Computed values

Within r²SCAN ΔSCF on r²SCAN+rVV10 geometries, an O atom (in C5H10O2; bonded to C, and to Si of the surface) of reacted tBuCOOH (turned into C6H13O2 (with CH3 from the slab, on Si)) on am-SiO<sub>2</sub> with a surface concentration of 4.1 Si-CH<sub>3</sub> moieties per nm² (surface concentration Γ = 0.69 nm⁻²) (remark: its lab check passed, but had no case like this; one small patch, and a learned potential made the glass; other products may be lower) is found to have a core-level O 1s binding energy (from the vacuum level of the adsorbate-free surface, calibrated to one measured line) of 536.79 eV, a core-level O 1s binding-energy shift (relative to the substrate's own line) of -0.55 eV, an initial-state part of the O 1s shift (relative to the substrate's own line) of -0.37 eV and a final-state (screening) part of the O 1s shift (relative to the substrate's own line) of -0.18 eV. substitutional Pt at the Si site 1.6 Å below the Ni/Si-terminated NiSi(010) surface (crystal axes b, a, c in order of increasing length) was studied in rev-vdW-DF2 (remark: this method missed its lab check on pure metals; a host atom moved far off its site), where its substitution energy (Pt taken from solid Pt, Si returned to solid Si) equals 0.59 eV and its segregation energy (from the like site 5.0 Å deep, negative if this site is favored) equals -0.93 eV.